First-principles data

When MgAg$_{5}$ [#189] is calculated with HSE, the volume is 17.9 Å^3/atom.
We ran r2SCAN+rVV10 on HfMoSe3Te [P3m1] (constrained to the TiMoSe3Te lattice) (remark: without LO-TO splitting) and found that its highest optical phonon frequency at Γ is 312 1/cm.
When VGe$_{2}$I$_{6}$ [#12] is calculated with LC-ωPBE, the total magnetic moment per atom is 0.33 Bohr magnetons per atom.
We ran rVV10 on CaCsSCl [R3m] and found that its computed band-gap energy is 2.86 eV.
When VIrPb [#216] is calculated with PET-OMat-S (machine-learned potential), the volume is 19.8 Å^3/atom.
When NbSn2PtSe8 [P2/m] is calculated with rVV10, the compression modulus is 37 GPa.
We ran HSE06+D3(BJ) on V$_{2}$HfWS$_{8}$ [#25] and found that its E$_{f}$ is -1.15 eV atom⁻¹.
When Mg$_{2}$Sc$_{2}$MoWO$_{8}$ [#12] (+1.5% uniaxial strain along [010]) is calculated with HSE (remark: not the ground state; doubtful: two programs disagree under PBEsol), the largest single-site spin moment (m$_{max}$) is 1.696 Bohr magnetons and the strain energy per atom is 1.789 meV atom⁻¹.